HfO<sub>2</sub> (hafnium(IV) oxide) in Pca2<sub>1</sub>, Ta<sub>i</sub> center | DD-RSH-CAM (remark: a lower state may be missing; an unsure finite-size correction; this method missed its lab check on levels) | luminescence band width at 300 K for capture of an electron by the defect with charge +5 0.77 eV
isolated neutral He–Al atom pair, lowest electronic state found, head-on collision, vs. center-of-mass energy | scalar-relativistic CCSD(T) (remark: not checked against measurements) | r<sub>min</sub>(E = 1 eV) 1.712 Å | r<sub>min</sub>(E = 3 eV) 1.316 Å | r<sub>min</sub>(E = 10 eV) 1.003 Å | r<sub>min</sub>(E = 30 eV) 0.764 Å | r<sub>min</sub>(E = 100 eV) 0.516 Å | r<sub>min</sub>(E = 300 eV) 0.301 Å
regular Hf-O bond near the interface of monoclinic HfO2(001) on amorphous SiO2, 0.3 Å into the monoclinic HfO2 from interface 1, total charge 0, reaction: Hf-O + H2 → Hf-H + H-O | HSE (remark: one path at one site in one model; not checked against measurements) | IS energy referenced to the separated reactants, neutral site and gas-phase H<sub>2</sub> 0.10 eV | transition-state energy relative to the isolated neutral site and gas-phase H<sub>2</sub> 1.77 eV | energy of the reaction-path end point relative to the neutral site and H<sub>2</sub> at infinite separation 1.16 eV
aniline adsorbed on amorphous SiO2 with 4.1 OH per nm², associative (non-dissociative) adsorption at 0.69 nm⁻² | r2SCAN+rVV10 (remark: one small patch, and a learned potential made the glass; the surface is metastable, as it has a lower form) | net QTAIM charge of the adsorbate 0.11 e | adsorbate-induced shift of the vacuum level -0.01 eV
diamond cubic Si in Fd-3m, Be on Si's site, charge -1, C3v but nearly Td symmetry, local vibrational mode: the highest of 2, mainly a stretch of Si-Be, degenerate | r²SCAN (remark: a nearby empty level may soften the modes too much) | harmonic vibrational wavenumber 589 cm^-1 | harmonic vibrational frequency (64-site supercell) 575 cm^-1 | harmonic wavenumber for ²⁸Si → ³⁰Si substitution at a site 2.20 Å from the Be atom of the defect 586 cm^-1
ZrIr<sub>3</sub>B<sub>4</sub> in P6<sub>3</sub>/m, crystal structure from r2SCAN | r2SCAN+SOC + Boltzmann transport with a constant mean free path (remark: the same calculation in r2SCAN missed its lab check; so anisotropic that a polycrystal's value can lie far from the mean) | apparent Hall density at T = 295 K based on the magnitude of the average R<sub>H</sub> 1.64 ×10²² cm⁻³ | Hall mobility μ<sub>H</sub> at 295 K per nanometer of mean free path 1.89 cm² V⁻¹ s⁻¹
3-atom antimony cluster on the (110) surface of molybdenum, adsorption only, no surface reaction | r2SCAN+rVV10 (remark: this method missed its lab check) | energy of the heaped or upright form less the flat-lying form 3.02 eV
bare W(110), reaction HfI4 → HfI3* + I* at a full inhibitor layer of bis(dimethylamino)dimethylsilane (bound by SiMe2(NMe2)2 → SiC4H12N* + C2H6N*; 1.3 per nm²), 1.48 nm² cell | r2SCAN+rVV10 (remark: the inhibitors move aside, over an unknown barrier) | QTAIM charge of the reacting Hf atom at the transition state 1.53 e | QTAIM charge of the reacting I atom at the transition state -0.43 e
α-phase Al<sub>2</sub>O<sub>3</sub>(0001) surface after hydroxylation, with an areal density of bridging OH of 15.3 nm⁻², reaction O-H* + O-SiH3* → (O)2SiH2* + H2 (later ligand exchange; following O-H* + SiH3(NiPr2) → O-SiH3* + HNiPr2; the grafted Si is bonded to one O of the surface), surface cell area 1.37 nm² | r2SCAN+rVV10 | formed Si-O bond length in the final state (FS) 1.65 Å
α-germanium, F<sub>i</sub> center, net charge -1 e | GGA-PBEsol (remark: the host's gap nearly or wholly closes in this functional) | F–Ge stretching force constant for the 4 nearest Ge neighbors -0.3 eV/Å² | bond-stretching force constant k between F and its 5th through 10th closest Ge atoms 0.6 eV/Å²
pristine amorphous InGaZnO<sub>4</sub> surface, etch step *In + *OH + HBr(g) → *In-Br + H2O(g) (HBr turning OH into H2O, with its Br going to In; once the site has reacted with 1 HBr), surface unit cell of 1.16 nm² | rev-vdW-DF2//r2SCAN+rVV10 (remark: not checked against measurements; one patch of a glass that a learned potential made; the reference surface relaxed to a lower form) | reactant adsorption energy before reaction (negative means binding) -0.61 eV
reaction cyclo[CCHCHCHCH]* → cyclo[CCCHCHCH]* + H* on Mo/Si-terminated tetragonal MoSi2(110) | rev-vdW-DF2 | stretched C-H bond length in the TS geometry (bond breaking) 1.66 Å | magnitude of the imaginary frequency at the transition state in the rigid-slab approximation 851 cm^-1 | transition-state net Bader charge of the adsorbate -1.75 e | ZPE(TS) − ZPE(reactant state) -0.21 eV